1. α-cristobalite SiO2(101) with 4.9 single silanols per nm², O atom (in C2H7O2Si; bonded to H and O; accepting an H bond from O, donating an H bond to O) of the adsorbed product of the step O-SiMe2(NMe2)* + H2O2 → O-SiMe2(OOH)* + HNMe2 (earlier: SiMe2(NMe2)2 binds at O-H and loses NMe2 as HNMe2), coverage 0.61 per nm²: PBEsol ΔSCF on r2SCAN+rVV10 geometries (remark: its lab check passed, but had no case like this; the product may have lower forms; less sure, as electrons probably drifted into a level that the hole pulls down) O 1s BE (vs. E_vac of the adsorbate-free surface, one-point calibration to experiment) 539.26 eV, O 1s relative binding energy (substrate line set to zero) 1.32 eV